{"formula": "*AlH(CH3)2 + *TiCl4 → *AlH(CH3)2Cl + *TiCl3 on Al-terminated Al3Ti(110)", "xc": "r2SCAN+rVV10//rev-vdW-DF2", "remark": "this method puts whole depositions too far uphill; may include the slab's own magnetism", "reaction energy E_rxn, non-interacting separate adsorbates [eV]": 0.20}
{"formula": "tetragonal P42/nmc HfO2 with Ti substituting 6.25% of the cations", "case": "clamped to the polar phase's (111) plane at +1% biaxial strain, in its own lowest orientation, one quasi-random Hf30Ti2O64 cell", "xc": "r2SCAN+rVV10", "remark": "the tetragonal cell is distorted, and is tetragonal only on average", "crystal volume per cation-sublattice site [Å3]": 32.99, "σ∥ (mean in-plane stress, tensile positive) [GPa]": -1.2}
{"formula": "the aqueous conversion of [Hf(C2H4NO2)(OH)4]⁻ (distorted octahedral, singlet, ligand bound by 1 amine N and 1 carboxyl O) to [Hf(C2H4NO2)(OH)4(H2O)]⁻ (octahedral, singlet, ligand bound by 1 carboxyl O)", "case": "balanced by liquid water; ligand, in any protonation state: glycinate", "xc": "ωB97M-V/SMD//B3LYP-D4 with no outer waters", "remark": "not checked against measurements", "standard Gibbs free energy change at 25 °C [kJ/mol]": 26.6}
{"formula": "gas-phase dissociative electron attachment e⁻ + CpH → Cp⁻ + H", "case": "parent molecule: cyclopentadiene", "xc": "r2SCAN-D4//ωB97X-D3(BJ)", "remark": "not checked against measurements", "thermochemical threshold at 0 K [eV]": 1.57}
{"formula": "fluorinated m-HfO2(-111), F areal density 18.3 × 10¹⁴ cm⁻²", "case": "ligand transfer F* + SiHCl(CH3)2 → Cl* + SiHF(CH3)2, which hands Cl to a top Hf atom (originally bonded to 5 F and 3 O), 1.31 nm² cell", "xc": "transition-state theory on ωB97M-V//r2SCAN+rVV10", "remark": "r2SCAN+rVV10 missed its lab check on barriers; a lower path may exist; the starting site has a lower form; the surface is metastable, as it has a lower form", "log10 of the reaction rate per free site (s⁻¹) from the gas at 1 Torr and 150 °C": -12.0, "log10 of the reaction rate per free site (s⁻¹) from the gas at 1 Torr and 250 °C": -9.6, "log10 of the reaction rate per free site (s⁻¹) from the gas at 1 Torr and 350 °C": -8.0, "log10 of the rate constant (s⁻¹) from the adsorbed state at 150 °C": -6.7, "log10 of the rate constant (s⁻¹) from the adsorbed state at 250 °C": -3.0, "log10 of the rate constant (s⁻¹) from the adsorbed state at 350 °C": -0.4}
{"formula": "adsorbed CH2NHC on Si-terminated CoSi2(111)", "xc": "rev-vdW-DF2", "closest C(ads)–Si(surf) contact [Å]": 1.84, "closest C(ads)–Co(surf) contact [Å]": 1.85, "max. C-N bond length (adsorbate) [Å]": 1.47, "d(N–H) in the adsorbate [Å]": 1.02, "d(C–H) in the adsorbate [Å]": 1.10}
{"formula": "the gas-phase dissociative ionization e⁻ + Sc(MeCp)3 → Sc(MeCp)2⁺ + MeCp + 2 e⁻", "xc": "ωB97M-V//ωB97X-D3(BJ)", "remark": "not checked against measurements", "thermochemical threshold at 0 K [eV]": 7.99}
{"formula": "the aqueous cleavage of the Si-N bond of Si(NH2)2F-NH2 (a cluster model of silicon nitride) by OH⁻", "case": "3 further explicit waters, etchant at 1 mol/L, associative path", "xc": "DLPNO-CCSD(T)/CBS//B3LYP-D4 plus ωB97M-V/SMD solvation", "remark": "this method missed its lab check", "ΔG of the reactant complex vs. separated reactants (25 °C) [kJ/mol]": 32.7, "activation free energy ΔG‡ from the isolated reactants to TS1 at 25 °C (H transfer with formation of the Si-O bond) [kJ/mol]": 67.0, "free-energy difference at 25 °C (first intermediate, an adduct, minus separated reactants) [kJ/mol]": 2.1, "Gibbs free energy of the second transition state (H transfer) relative to the separated reactants at 25 °C [kJ/mol]": 13.1, "G_rel of intermediate 2 (adduct, 25 °C, reference: reactants at infinite separation) [kJ/mol]": -2.4, "Int3 adduct free energy vs. free reactants (25 °C) [kJ/mol]": -4.4}
{"formula": "amorphous Si36N22C28H54 (SiCN:H, [H] = 39 at.%)", "case": "reaction Si-N + H2 → Si-H + H-N of one molecule with one Si-N bond, at one 1.78 Å bond picked as typical, with the attacked Si bonded to 3 N and 1 C, and the leaving N to 3 Si at angles of 120° and 125° to the bond", "xc": "PBE0-D3(BJ) on r2SCAN+rVV10 geometries", "remark": "the glass is a bond-switching model", "computed E_LUMO − E_HOMO at Γ for the starting cell without the molecule [eV]": 5.67, "computed band gap Eg of the simulation cell (Γ point, pre-reactive complex) [eV]": 5.67, "computed cell bandgap at the Γ point after the reaction [eV]": 5.66}
{"formula": "the reaction Al(N(CH3)2)I* → Al(N(CH3)2)* + I* on Al-terminated θ-CuAl2(001)", "xc": "optB88-vdW//rev-vdW-DF2", "remark": "this method puts whole depositions too far uphill", "reaction energy E_rxn, non-interacting separate adsorbates [eV]": 0.56}
{"formula": "fcc Al(111) / Si-terminated fluorite CoSi2(111) junction", "case": "listed from the bottom up, matched at 7:4 surface cells, strained by up to 0.3%, each crystal's close-packed rows turned from the last one's by 19°", "xc": "PBEsol + Landauer transport", "remark": "the same calculation in r2SCAN missed its lab check on sharp joins of pure metals; an idealized interface", "AR [fΩ m²]": 1.60, "mean probability of electron backscattering into the lower Al for incidence from that side [%]": 73.0, "mean electron reflection probability, upper CoSi2 side [%]": 53.1, "Landauer G/A [×10¹⁵ S/m²]": 0.3930}
{"formula": "polar orthorhombic (Pca21) HfO2 with Si on 3.12% of the cation sites", "case": "stress-free, one quasi-random Hf31SiO64 cell, uniform polarization reversal with the polar and spacer layers swapping roles", "xc": "r2SCAN+rVV10", "remark": "not checked against measurements", "E_reversed − E_initial (dopants fixed in place) [meV per formula unit]": 0.1, "spontaneous polarisation along c, taken as half the switched charge [μC/cm²]": 48.9}